A metal with a share of the trapped electrons at interstitial H (charge -1; with two electrons trapped on metals) in indium zinc oxide (amorphous, 1 In per 3 Zn) was studied in r2SCAN ΔSCF (remark: not checked against measurements; a learned potential made the glass; most sites may ionize in a larger cell; most sites include a lasting rearrangement of the glass; most sites are probably less stable than at charge +1), where its scatter (1σ) of the core-level In 3d binding-energy shift (over 25 sites where that is In) equals 0.19 eV. A metal with a share of the trapped electrons at interstitial H (charge -1; with two electrons trapped on metals) in amorphous In-Ga-Zn-O (In:Ga:Zn = 2:1:2) was studied in LAK ΔSCF on r2SCAN geometries (remark: not checked against measurements; a learned potential made the glass; most sites may ionize in a larger cell; some sites aren't minima in HSE06; most sites include a lasting rearrangement of the glass; most sites are probably less stable than at charge +1), where its scatter (1σ) of the core-level In 3d binding-energy shift (over 34 sites where that is In) equals 0.26 eV. Within LAK ΔSCF on r2SCAN geometries, the metal atom (of those within 4 Å) whose 1s level changes most at interstitial H (charge +1) in amorphous In-Ga-Zn-O (In:Ga:Zn = 10:1:1) (remark: not checked against measurements; a learned potential made the glass; some sites aren't minima in HSE06; some sites include a lasting rearrangement of the glass) is found to have a scatter (1σ) of the core-level In 3d binding-energy shift (over 22 sites where that is In) of 0.28 eV.